First-principles data

TlGdZnSe3 (space group Cmcm, #63)
functional: r²SCAN+rVV10
average volume per atom: 27 Å^3/atom

C13H14FIN2 (space group P-1, #2)
functional: r²SCAN+rVV10
C44: 3.4 GPa
C55: 10.3 GPa
C66: 4.0 GPa
C14: 1.8 GPa
C15: -7.8 GPa
C16: -2.0 GPa

Hf3FeN (space group Cmcm, #63)
functional: r²SCAN
number of electrons in occupied 5d states per Hf atom: 2.9
EF-referenced center of mass of the occupied Hf 5d partial DOS: -2.23 eV
number of electrons in occupied 3d states per Fe atom: 6.8
EF-referenced center of mass of the occupied Fe 3d partial DOS: -1.85 eV
number of electrons in occupied 2p states per N atom: 4.1
EF-referenced center of mass of the occupied N 2p partial DOS: -4.95 eV

Li3AlF6 (space group C2/c)
functional: HSE
calculated E_gap: 10.4 eV

TlMnGeSe3 (space group P2_1/m, #11)
functional: r²SCAN+rVV10
mean Bader basin volume V_Bader of Tl: 30.4 Å^3
mean Bader basin volume V_Bader of Mn: 12.0 Å^3
mean Bader basin volume V_Bader of Ge: 17.2 Å^3
mean Bader basin volume V_Bader of Se: 30.2 Å^3

HfRu4Sn3 (space group I4/mmm, #139)
functional: r²SCAN
maximum ρλ over the transport axes: 52.0 ×10⁻¹⁶ Ω m²

NbAtCl3 (space group Immm)
functional: r²SCAN+rVV10
electron effective mass along the c axis: 1.9 m0
electron m* (∥ b): 4.2 m0
me*[100]: 5.7 m0

Y3Ni4Ga4 (space group Immm)
functional: r²SCAN
N_4d(EF) of Y in states/(eV·Y atom): 0.68
N_3d(EF) of Ni in states/(eV·Ni atom): 0.52
N_4s(EF) of Ga in states/(eV·Ga atom): 0.031
N_4p(EF) of Ga in states/(eV·Ga atom): 0.47

V2NiPt3 (space group Pmm2, #25)
functional: r²SCAN
volume dependence of the magnetic moment, ∂ln m/∂ln V: 9.65
bulk modulus: 244 GPa

Fr4CdNi3F12 (space group R-3m, #166)
functional: r²SCAN+U
electric field gradient Vzz at Cd: 2.67 ×10²¹ V/m²
Cd-site field-gradient asymmetry parameter: 0.00

La2MgCo2 (space group Cmmm, #65)
functional: r²SCAN
formation enthalpy: 0.0 eV/atom

LuFe4Al8 (space group I4/mmm)
functional: r²SCAN
spectral reflectance R(λ) at 450 nm: 47 %
spectral reflectance R(λ) at 550 nm: 47 %
spectral reflectance R(λ) at 633 nm: 52 %
spectral reflectance R(λ) at 650 nm: 52 %

Cu2CdCl4 (space group P-42m)
functional: r²SCAN
me*: 0.37 m0

LiAg2SbCl6 (space group R3, #146)
functional: r²SCAN shifted to the HSE06 gap
absorption threshold for vertical transitions at α = 1 μm⁻¹: 4.18 eV
calculated E_onset − Eg: 0.15 eV
absorption threshold for vertical transitions at α = 10 μm⁻¹: 4.21 eV
589 nm absorption coefficient due to k-conserving transitions: 0.00 per μm
limiting efficiency of a 0.5-micrometre-thick solar cell based on the direct absorption spectrum: 0.0 %

Eu3Co2In15 (space group P4/mbm, #127), 151Eu Mössbauer spectrum
functional: r²SCAN
average isomer shift relative to EuF3: -10.5 mm/s

K2PtI2Br4 (space group I4/mmm)
functional: r²SCAN + SOC
valence-band spin splitting: 0.00 meV
k-linear spin-splitting coefficient of the valence band: 0.00 eV Å
conduction-electron spin splitting: 0.00 meV
spin-splitting coefficient αCB: 0.00 eV Å